Mn2FeHf3Sb6 (P-31m) | DFT-PBEsol | bulk modulus: 84 GPa